First-principles data

* hydroxylated m-HfO2(-111) with terminal and bridging OH coverages of 2.3 and 2.3 nm⁻², surface Hf atom (bonded to 6 O and H; 1.6 Å below the adsorbate-free surface's top heavy atom) beside reacted SiH3Cl (split into SiH3 (on Hf and O) and Cl (on Hf)), coverage = 0.76/nm2: r2SCAN+rVV10 (remark: other products may be lower) shortest bond length Hf-O 1.99 Å, longest bond length Hf-O 2.34 Å, bond length Hf-H 2.10 Å